Calculated properties

When ordered Al0.5In0.5GaO3 (space group P-3m1, #164) ((0001) plane strained biaxially by +0.5%) is calculated with DFT (PBEsol), the E(ε) − E(0) is 0.532 meV/atom and the mean biaxial stress (tension positive) is 1.858 GPa.